DFT results

Formula & Symmetry & System & Functional & Minimum Rh–As interatomic distance in charge state +1 [Å] & Displacement of Rh from the lattice site in charge state +1 [Å] & Minimum Rh–As interatomic distance in charge state 0 [Å] & Displacement of Rh from the lattice site in charge state 0 [Å] & Minimum Rh–As interatomic distance in charge state -1 [Å] & Displacement of Rh from the lattice site in charge state -1 [Å] \\
\hline
ordered Ga₀.₈₇₅Al₀.₁₂₅As & F-43m, no. 216 & Rh atom occupying an Al lattice site, chemically ordered alloy & DD-RSH-CAM & 2.37 & 0.01 & 2.35 & 0.12 & 2.43 & 0.03 \\